Simulation summary

gas-phase dissociative ionization e⁻ + iPrNH2 → iPr + NH2⁺ + 2 e⁻, parent molecule: isopropylamine | r²SCAN-D4//ωB97X-D3(BJ) | thermodynamic threshold (T = 0 K): 14.30 eV
electron-attachment-induced fragmentation of vapor-phase CH2CHO into CHCHO⁻ and neutral H, parent molecule: vinoxy radical | CCSD(T)//ωB97X-D3(BJ) (remark: not checked against measurements) | thermodynamic threshold (T = 0 K): 2.92 eV
the gas-phase dissociative ionization e⁻ + WO2(NMe2) → WO(NMe2) + O⁺ + 2 e⁻ | CCSD(T)//ωB97X-D3(BJ) (remark: not checked against measurements; a large triples correction) | thermodynamic threshold (T = 0 K): 21.06 eV
the gas-phase dissociative ionization e⁻ + BH2(NH3) → BH(NH3)⁺ + H + 2 e⁻ | PBE0-D3(BJ)//ωB97X-D3(BJ) (remark: not checked against measurements) | thermodynamic threshold (T = 0 K): 10.31 eV
gas-phase dissociative electron attachment e⁻ + InMe2(NEtMe) → InMe2 + NEtMe⁻ | PBE0-D3(BJ)//ωB97X-D3(BJ) (remark: not checked against measurements) | thermodynamic threshold (T = 0 K): 2.02 eV
gas-phase dissociative electron attachment e⁻ + SMe → H2CS + H⁻, parent molecule: methanethiyl radical | B2GP-PLYP-D3(BJ)//ωB97X-D3(BJ) (remark: not checked against measurements) | thermodynamic threshold (T = 0 K): 1.70 eV
the gas-phase dissociative ionization e⁻ + ZrCl(NMe2) → Zr(NMe2)⁺ (rearranged) + Cl + 2 e⁻ | r²SCAN-D4//ωB97X-D3(BJ) (remark: not checked against measurements; a ground state's spin is unsure) | thermodynamic threshold (T = 0 K): 10.99 eV
EI fragmentation W(CO)4(NH3) + e⁻ → [CO]⁺ + W(CO)3(NH3) + 2e⁻ (gas phase) | PBE0-D3(BJ)//ωB97X-D3(BJ) (remark: not checked against measurements) | thermodynamic threshold (T = 0 K): 15.94 eV